Calculated properties

| crystal | symmetry | method | remark | result | experimental value |
|---|---|---|---|---|---|
| rhombohedral Bi | R3̄m, No. 166 | PBE | - | length of lattice vector a 4.581 Å; lattice constant c 12.191 Å | a = 4.546, c = 11.862 Å (hexagonal axes, 298 K, asymmetric X-ray film method) |
| zircon-type CeO₄V | - | revPBE+D3 | - | length of lattice vector a 7.313 Å; lattice constant c 6.464 Å | a = 7.399, c = 6.496 Å (zircon) |
| α-MnS | - | HSE06+D3 | D3 may have made this false | length of lattice vector a 5.114 Å | a = 5.21 Å (NaCl type (B1), 299 K) |
| INa | Fm3̄m, No. 225 | optB86b-vdW | - | length of lattice vector a 6.435 Å | a = 6.47 Å (fcc, 298 K) |